DFT results

Within transition-state theory on rev-vdW-DF2//r2SCAN+rVV10 (no better than guessing on published processes), the initial uptake of bis(cyclopentadienyl)dimethylhafnium after the inhibitor (dimethylamino)trimethylsilane (100 Pa; a layer with a one-molecule gap in each cell wherever it stays) on pair of bare W(110) and, as its reference, amorphous SiO2 with 4.1 OH/nm² (p_precursor = 10 Pa) (remark: this method missed its lab check on sticking probabilities; first steps on ideal surfaces, not a film's selectivity; one patch of a glass that a learned potential made; the slab has a lower form; this approach missed its lab check on selectivity; uptake on SiO2 is rough; uptake on W(110) may be too high) is found to have a log10 of the uptake rate on W(110) over that on SiO2 (150 °C) of 11.5 and a log10 of the uptake rate on W(110) over that on SiO2 (250 °C) of 9.6.